Calculated properties

When V_Nb⁰ (site 1 of 5) in TaNb₁₄Rh in P4/mmm (32-atom supercell, referenced to the pure elements) is calculated with SOGGA (remark: doubtful: it includes the strain energy of another functional's geometry), the formation enthalpy is 3.9 eV.
When V_P⁰ in Ba₂AuP in R3̄m (28-atom supercell, referenced to the pure elements) is calculated with DFT (PBEsol) (remark: doubtful), the formation enthalpy is 1.7 eV.
When Mg_Zn⁰ (site 3 of 3) in MgHgZn₃Te₅ in Cm (30-atom supercell, referenced to the pure elements) is calculated with PET-OMAD-S (machine-learned potential), the formation enthalpy is -0.8 eV.
When V_Fe⁰ (next to 6 Fe, 2 Ga and 5 Ge) in Fe₄GaGe₃ in R3 (32-atom supercell, referenced to the pure elements) is calculated with r2SCAN meta-GGA (remark: doubtful), the formation enthalpy is 0.5 eV.
We ran r2SCAN+rVV10 on Ga_B⁰ (site 2 of 3) in Ga₃AlB₄N₈ in Cm (32-atom supercell, referenced to the pure elements) and found that its formation enthalpy is 1.6 eV.
We ran r2SCAN meta-GGA on V_O⁰ (site 1 of 3) in SrPbHf₂O₆ in Imm2 (30-atom supercell, referenced to the pure elements) and found that its formation enthalpy is 6.4 eV.
We ran r2SCAN meta-GGA on V_Se⁰ (site 2 of 3) in CoCr₂SSe₃ in P1 (28-atom supercell, referenced to the pure elements) (remark: doubtful: it includes the strain energy of another functional's geometry) and found that its formation enthalpy is 2.9 eV.
When V_La⁰ in MgLa₂Ni₃Sb₄ in P4̄m2 (30-atom supercell, referenced to the pure elements) is calculated with r2SCAN meta-GGA, the formation enthalpy is 3.4 eV.
We ran AM05 on Mgᵢ⁰ in Mg₂OS in Pmmn (32-atom supercell, referenced to the pure elements) (remark: doubtful: it includes the strain energy of another functional's geometry) and found that its formation enthalpy is 5.6 eV.
When a neutral Ge-on-Zn antisite (4-fold site) in Zn2GeSiN4 in Pm (32-atom cell, from the pure elements) is calculated with PET-OMat-S (machine-learned potential), the formation enthalpy is 2.2 eV.
When V_Mg⁰ in MgPb₂S₂Se in I4/mmm (30-atom supercell, referenced to the pure elements) is calculated with BEEF-vdW (remark: doubtful: it includes the strain energy of another functional's geometry), the formation enthalpy is 3.7 eV.
When V_Al⁰ (4-fold site) in SrAl₃Si in I4mm (45-atom supercell, referenced to the pure elements) is calculated with r2SCAN meta-GGA, the formation enthalpy is 0.5 eV.